Computed values

pristine Ru(0001), reaction C2H5S* → C2H4 + SH* at a full inhibitor layer of ethanethiol (bound by EtSH → C2H5S* + ½ H2; 6.3 per nm²), 1.57 nm² supercell | transition-state theory on rev-vdW-DF2//r²SCAN+rVV10 (remark: r2SCAN+rVV10 missed its lab check on layers' densities and losses; a higher saddle may lie on the way; the loss may only thin the layer; the path was followed in a higher electronic state; the saddle covers only part of the step; with estimated vibrations) | log10 of the net rate per site in s⁻¹, ignoring competing reactions (150 °C): -4.7 | log10 of the net rate per site in s⁻¹, ignoring competing reactions (250 °C): -1.3 | log10 of the net rate per site in s⁻¹, ignoring competing reactions (350 °C): 1.0 | log10 of the net rate per site in s⁻¹, ignoring competing reactions (450 °C): 2.7
a-Si$_3$N$_4$ surface bearing 4.3 NH$_2$ groups and 4.3 NH groups per nm², reaction [C5H7O2]* + RuCp2 → C5H5* + [C5H7O2]Ru(C5H5) (RuCp2 = bis(cyclopentadienyl)ruthenium) at a full inhibitor layer of acetylacetone (enol) (bound by Hacac + NH2* → C5H7O2* + NH3; 3.4 per nm²), surface cell area 1.16 nm², p = 10 Pa | transition-state theory on r²SCAN+rVV10 (remark: not checked against measurements; from a constrained structure, not a true saddle; its edge-sharing tetrahedra may be unusually reactive; one patch of a glass that a learned potential made; the final products' energy is unknown; the slab has a lower form; with estimated vibrations) | log10 of the net rate per site in s⁻¹, ignoring competing reactions (150 °C): -77.2 | log10 of the net rate per site in s⁻¹, ignoring competing reactions (250 °C): -62.5 | log10 of the net rate per site in s⁻¹, ignoring competing reactions (350 °C): -52.6